First-principles data

SiCl4 on fluorinated bixbyite In2O3(111) (3.4 bridging F/nm²), coverage 0.56 per nm², reacted: split into SiCl3 (on In and O) and Cl (on In), 1 Si-Cl bond opened
functional: RPBE-D3//r2SCAN+rVV10
remark: not checked against measurements; other products may be lower
reaction energy for chemisorption from the gas, with reaction at the surface (negative = exothermic): -1.08 eV

HCl adsorbate on a bare silicon (100) substrate, p(2×2) buckled-dimer surface, coverage 0.85 per nm², reacted: split into Cl (on Si) and H (on Si), 1 Cl-H bond opened
functional: RPBE-D3//r2SCAN+rVV10
remark: the same calculation in r2SCAN+rVV10 missed its lab check; other products may be lower
reaction energy for chemisorption from the gas, with reaction at the surface (negative = exothermic): -2.52 eV

Ta(NMe2)5 adsorbed on bare Ge(100), with buckled dimers (p(2×2)), coverage 0.78 per nm², reacted: split into TaC8H24N4 (on Ge) and C2H6N (on Ge), 1 Ta-N bond opened
functional: ωB97M-V//r2SCAN+rVV10
remark: the same calculation in r2SCAN+rVV10 missed its lab check; other products may be lower
reaction energy for chemisorption from the gas, with reaction at the surface (negative = exothermic): -2.26 eV

ZnEt2 adsorbed on bare TiN(111), ending in Ti, coverage 0.68 per nm², reacted: split into ZnC2H5 (on Ti), C2H2 (on Ti) and 3 × H (on Ti), 1 Zn-C and 3 C-H bonds opened
functional: rev-vdW-DF2
remark: the same calculation in r2SCAN+rVV10 missed its lab check; other products may be lower
reaction energy for chemisorption from the gas, with reaction at the surface (negative = exothermic): -6.27 eV

HBr adsorbate on hydroxylated rutile SnO2(110) with surface densities of 4.7 nm⁻² terminal OH and 4.7 nm⁻² bridging OH, coverage 0.78 per nm², reacted: split into Br (unbound) and H (on O), 1 Br-H bond opened
functional: ωB97M-V//r2SCAN+rVV10
remark: not checked against measurements; depends on the slab's thickness; other products may be lower
reaction energy for chemisorption from the gas, with reaction at the surface (negative = exothermic): -0.84 eV

dicobalt hexacarbonyl tert-butylacetylene adsorbed on bare monoclinic HfO2(-111), coverage 0.76 per nm², reacted: 3 of its O on 1 Hf, 1 of its Co on 1 O, rearranged, and in the adsorbate 1 Co-C bond opened and 1 C-C and 2 Co-C bonds formed
functional: RPBE-D3//r2SCAN+rVV10
remark: not checked against measurements; other products may be lower
reaction energy for chemisorption from the gas, with reaction at the surface (negative = exothermic): -1.21 eV

CF on fluorinated alpha-Al2O3(0001) with 15.3 bridge-bonded F per nm², coverage 0.73 per nm², reacted: CF2 (with F from the surface, on Al)
functional: HSE06-D3//r2SCAN+rVV10
remark: not checked against measurements; other products may be lower
reaction energy for chemisorption from the gas, with reaction at the surface (negative = exothermic): -0.24 eV

NH2 on amorphous SiO2 with 2.1 trimethylsiloxy (OSiMe3) and 2.1 OH groups per nm², coverage 0.69 per nm², reacted: its N on 1 Si, CH3 came loose from the slab, and in the surface 1 Si-C bond opened
functional: HSE06-D3//r2SCAN+rVV10
remark: not checked against measurements; one small patch, and a learned potential made the glass; the surface is metastable, as it has a lower form; other products may be lower
reaction energy for chemisorption from the gas, with reaction at the surface (negative = exothermic): -0.91 eV

Cl2 on unpassivated, bare Cu(111), coverage 1.14 per nm², reacted: split into 2 × Cl (on Cu), 1 Cl-Cl bond opened
functional: r2SCAN+rVV10
remark: this method missed its lab check
reaction energy for chemisorption from the gas, with reaction at the surface (negative = exothermic): -4.60 eV

InCl3 adsorbed on bare W(110), coverage 0.88 per nm², reacted: split into In (on W) and 3 × Cl (on W), 3 In-Cl bonds opened
functional: r2SCAN+rVV10
remark: this method missed its lab check; counts from the monomer, though the vapour can be largely dimers
reaction energy for chemisorption from the gas, with reaction at the surface (negative = exothermic): -6.03 eV

SiH2Cl2 adsorbed on the clean AlN(10-10) surface, coverage 1.08 per nm², reacted: split into SiH2Cl (on Al and N) and Cl (on Al), 1 Si-Cl bond opened
functional: r2SCAN+rVV10
remark: not checked against measurements; other products may be lower
reaction energy for chemisorption from the gas, with reaction at the surface (negative = exothermic): -3.96 eV

Mo(C6H6)2 adsorbed on bare Mo(110), coverage 0.89 per nm², reacted: split into MoC12H11 (on Mo) and H (on Mo), 3 Mo-C and 2 C-H bonds opened and 1 Mo-H bond formed
functional: vdW-DF2
remark: the same calculation in r2SCAN+rVV10 missed its lab check; other products may be lower
reaction energy for chemisorption from the gas, with reaction at the surface (negative = exothermic): -2.08 eV

ClF3/Si0.5Ge0.5(100) adsorption system, clean p(2×2) substrate with buckled dimers, coverage 0.82 per nm², reacted: split into Cl (on Ge) and 3 × F (on Si), 3 Cl-F bonds opened
functional: ωB97M-V//r2SCAN+rVV10
remark: the same calculation in r2SCAN+rVV10 missed its lab check; one random arrangement of the alloy
reaction energy for chemisorption from the gas, with reaction at the surface (negative = exothermic): -14.47 eV

MoO2Cl2 adsorbed on bare Pd(111), coverage 0.95 per nm², reacted: split into MoO2Cl (on Pd) and Cl (on Pd), 1 Mo-Cl bond opened
functional: rev-vdW-DF2
remark: the same calculation in r2SCAN+rVV10 missed its lab check; other products may be lower
reaction energy for chemisorption from the gas, with reaction at the surface (negative = exothermic): -1.82 eV

CF3COOH adsorbed on bare RuO2(110), coverage 0.85 per nm², reacted: split into C2O2F3 (on Ru) and H (on O), 1 O-H bond opened
functional: r2SCAN+rVV10
remark: this method missed its lab check; the slab's magnetism is unchecked; the slab's magnetism is probably much exaggerated; other products may be lower
reaction energy for chemisorption from the gas, with reaction at the surface (negative = exothermic): -2.98 eV

AlMe3 adsorbed on chlorinated rutile TiO2(110), with 2.6 terminal Cl and 2.6 bridging Cl per nm², coverage 0.87 per nm², reacted: split into AlCH3 (on Cl and O) and C2H6 (unbound), 2 Al-C bonds opened and 1 C-C bond formed
functional: r2SCAN+rVV10
remark: not checked against measurements; electrons probably enter the slab's conduction band, so it's sensitive to the cell and method; depends on the slab's thickness; counts from the monomer, though the vapour can be largely dimers; other products may be lower
reaction energy for chemisorption from the gas, with reaction at the surface (negative = exothermic): -3.41 eV

HF precursor or reactant on an unpassivated β-Si3N4(0001) surface, coverage 0.67 per nm², reacted: split into F (on Si) and H (on N), 1 F-H bond opened
functional: RPBE-D3//r2SCAN+rVV10
remark: not checked against measurements; the surface is metastable, as it has a lower form
reaction energy for chemisorption from the gas, with reaction at the surface (negative = exothermic): -3.71 eV

hexafluorobutadiene adsorbed on bare NiSi(010), in the setting Pnma, whose b is the shortest axis, coverage 0.89 per nm², reacted: split into C4F5 (on Ni and Si) and F (on Si), 1 C-F bond opened
functional: r2SCAN+rVV10
remark: not checked against measurements; the thin slab distorts; the surface is metastable, as it has a lower form; other products may be lower
reaction energy for chemisorption from the gas, with reaction at the surface (negative = exothermic): -4.71 eV

SiH4* on rutile GeO2(110) fluorinated with 5.6 on-top and 5.6 bridging F per nm², coverage 0.93 per nm², reacted: split into SiH2F2 (with F2 from the surface, unbound) and H2 (unbound), 2 Si-H bonds opened and 1 H-H bond formed
functional: r2SCAN+rVV10
remark: not checked against measurements; electrons probably enter the slab's conduction band, so it's sensitive to the cell and method; depends on the slab's thickness; other products may be lower
reaction energy for chemisorption from the gas, with reaction at the surface (negative = exothermic): -0.16 eV

Hf(NEt2)4 adsorbed on Ru(0001), with a full layer of H in fcc hollows, coverage 0.63 per nm², reacted: HfC16H41N4 (with H from the surface, unbound)
functional: vdW-DF2
remark: not checked against measurements; other products may be lower
reaction energy for chemisorption from the gas, with reaction at the surface (negative = exothermic): -1.45 eV